Computed values

Calculations on H2 adsorbed on amorphous HfO2 with 6.7 OH per nm², carrying the product of O-H* + MoCp2H2 → O-MoH(C5H5)2* + H2 (1.19 nm² cell, gas at 10 Pa) with transition-state theory on rev-vdW-DF2//r2SCAN+rVV10 (remark: not checked against measurements; one patch of a glass that a learned potential made; the reference surface relaxed to a lower form) yield a log10 of the equilibrium fractional coverage of the molecular (non-dissociated) precursor state at 250 °C, ignoring its reactions of -7.9. Calculations on H2 adsorbed on a full inhibitor layer of N,N-dimethylaniline (bound by PhNMe2 → C8H10N* + ½ H2; 2.2 per nm²) on clean TiN(100) (surface cell area 1.78 nm²) with transition-state theory on rev-vdW-DF2//r2SCAN+rVV10 (remark: r2SCAN+rVV10 missed its lab check on layers' densities and losses) yield a lg(k<sub>des</sub>/s⁻¹), molecular desorption, T = 150 °C of 12.8, a lg(k<sub>des</sub>/s⁻¹), molecular desorption, T = 250 °C of 12.8, a lg(k<sub>des</sub>/s⁻¹), molecular desorption, T = 350 °C of 12.8 and a lg(k<sub>des</sub>/s⁻¹), molecular desorption, T = 450 °C of 12.7.